Crystal & Symmetry & Case & Method & Remark & Result \\
\hline
InAlI4 & P21/m & neutral In vacancy, 24-atom cell & TASK & - & theoretical largest energy gap near the Fermi level 3.181 eV; theoretical HOMO-LUMO energy gap ΔE$_{HL}$ 0.785 eV \\
Cu1 S2 & #166 & - & PBEsol & - & density of states within about 0.2 eV of the Fermi energy 0.407 states/eV per atom; Fermi-surface average of v$_{F}$ 6.377 10⁵ m/s \\
Nb1 Sb1 Si1 (101) & #129 & 6.6 Å film & HISS & - & density of states within about 0.2 eV of the Fermi energy 0.546 states/eV per atom \\
Ga2Al2B3P7 & Cm & neutral B vacancy (site 1 of 3), 42-atom cell & PBEsol & doubtful: the moment doesn't fit the electron count, so bands are partly filled on this k-mesh & total magnetic moment per cell 0.501 μ_B; maximum atom-resolved spin moment 0.072 μ_B \\
Al1 O3 Ti1 & #62 & - & SevenNet-0 (machine-learned potential) & - & ΔE$_{f}$ -2.85 eV atom⁻¹ \\
TaO & Pm-3m & (110) surface, 12.8 Å film & AM05 & - & density of states within about 0.2 eV of the Fermi energy 0.482 states/eV per atom \\
Cu5 Pt1 & #123 & - & r2SCAN & - & lattice parameter a 2.744 angstrom; cell length c 9.679 angstrom; crystal density 11.69 g/cm³; mean nearest-neighbour distance 2.501 angstrom; average bond length from Pt to its 12 closest atoms 2.661 angstrom \\
CaAgAsO4 & I-4 & Sr substituting for Ca, 1 in 4 & vdW-DF-cx & doubtful: it includes the strain energy of another functional's geometry & substitution energy E$_{sub}$ 0.05 eV \\
Co1 Pt2 (001) & #63 & 3.8 Å film & LDA & - & theoretical E$_{gap}$ 0.00 eV \\
Cd3 S3 Te1 Zn1 & #156 & - & HISS & - & electron effective mass 0.17 m0 \\
HfTiSe2Te2 & Cm & sheet, 2 layers & PBEsol & - & density of states within about 0.2 eV of the Fermi energy 0.246 states/eV per atom \\
VSi2O6 & C2/c & - & HSE12s & - & total magnetic moment per atom 0.11 μ_B/atom \\
HfCuSi2 & - & (100) film, about 7 Å thick, with Ag for the outermost Cu & LDA & - & density of states within about 0.2 eV of the Fermi energy 0.558 states/eV per atom \\
CoNiSi & Pnma & (001) surface, 7.0 Å film & PBEsol & - & density of states within about 0.2 eV of the Fermi energy 0.840 states/eV per atom \\
Cr1 Ir7 & #225 & Au incorporated on the Ir sublattice (AuIr) (next to 12 Ir), 1 in 28 & PBEsol & doubtful & total magnetic moment per cell 5.631 μ_B \\
Cu7 Pd3 & #12 & - & PBEsol & - & Debye temperature from elastic constants 344.3 K \\
ZnInGeAs3 & Cm & - & HSE06 & doubtful & theoretical smallest direct gap 0.250 eV \\
Ag1 Pt2 S3 & #164 & neutral Pt-on-Ag antisite (PtAg), 36-atom cell & PBEsol & doubtful & total magnetic moment per cell 0.400 μ_B; maximum atom-resolved spin moment 0.091 μ_B \\
Chevrel phase CaMo$_{6}$S$_{8}$ & - & I incorporated on the S sublattice (IS) (next to 1 Ca and 3 Mo), 12.5% I & HSE06 & - & density of states within about 0.4 eV of the Fermi energy 0.340 states/eV per atom \\
Bi3 Ga2 Sb1 Te9 & #8 & isolated sheet, 1 layer & HSE03 & - & theoretical smallest direct gap 0.921 eV \\
Bi2 Cs3 Rb3 (11-20) & #156 & 9.7 Å film & PBEsol & - & density of states within about 0.2 eV of the Fermi energy 0.850 states/eV per atom \\
As4 Ge1 Sn1 Zn2 & #82 & - & SevenNet-0 (machine-learned potential) & without LO-TO splitting & top zone-centre optical mode 215 1/cm \\
Nb2 Si6 Ti1 & #21 & - & PBEsol & - & Debye temperature from elastic constants 707.4 K \\
B2 Co1 O4 & #15 & Ga incorporated on the Co sublattice (GaCo), 12.5% Ga & r2SCAN & not the ground state & lattice parameter a 9.362 angstrom; cell length b 5.543 angstrom; cell length c 4.406 angstrom; average distance from the impurity site to the 6 nearest atoms 2.042 angstrom; relative change in volume per atom 0.779 % \\
Co1 Ir1 Zn6 & #25 & - & r2SCAN & - & lattice parameter a 4.216 angstrom; cell length b 5.227 angstrom; cell length c 4.751 angstrom \\
Al5 As3 Ga1 P3 & #6 & neutral P-on-As antisite (PAs) (site 2 of 3), 24-atom cell & PBEsol0 & - & theoretical largest energy gap near the Fermi level 2.737 eV; theoretical HOMO-LUMO energy gap ΔE$_{HL}$ 2.737 eV \\
Cr8 Rh1 (101) & #139 & 8.1 Å film & HSE06 & doubtful: it includes the strain energy of another functional's geometry & surface formation energy 3.35 J/m² \\
Au2 Ga2 Hf1 La1 & #187 & - & MACE-MPA-0 (machine-learned potential) & - & shear modulus (VRH average) 42.86 GPa; VRH Young's modulus 111.5 GPa; c$_{11}$ 180.0 GPa; c$_{12}$ 86.12 GPa; c$_{13}$ 55.53 GPa; c$_{33}$ 117.2 GPa \\
C2 F4 Lu3 Sc1 & #8 & - & r2SCAN & - & atomic volume 13.3 Å³/atom \\
wolframite-type MgWO$_{4}$ (001) & #13 & 9.9 Å film & LAK & - & E$_{vac}$ − E$_{VBM}$ 7.58 eV \\
Mo3 S6 Se2 Ti1 & #25 & neutral S-on-Se antisite (SSe), 24-atom cell & r²SCAN+D3(BJ) & - & mean radial shift ⟨Δr⟩ of the defect's first neighbours (negative if inward) -0.026 angstrom; largest displacement magnitude among host-lattice atoms 0.030 angstrom \\
Ge4 Se5 Sn4 Te3 & #6 & isolated sheet, 2 layers & MS1 & doubtful & CBM depth below vacuum 3.77 eV \\